Computed values

Compound  Space group  Method  Bulk modulus [GPa]
FeCo2Ni  P-6m2  SevenNet-l3i5 (machine-learned potential)  431
BiGaN2  P4/mmm, tetragonal  PET-MAD-S 1.6 (machine-learned potential)  158
C2CaO6Pb  R-3, rhombohedral  MACE-MPA-0 (machine-learned potential)  65
CrKLaO4  I4mm, tetragonal  MACE-MPA-0 (machine-learned potential)  95